First-principles data

ferroelectric orthorhombic hafnium oxide, aluminum atom occupying a hafnium lattice site paired with a zirconium atom occupying a hafnium lattice site / PBE0 (remark: the host may rearrange around Al_Hf(+1)) / binding energy of the complex (Al_Hf[+] + Zr_Hf[0] -> (Al_Hf-Zr_Hf)[+], positive if bound) 0.01 eV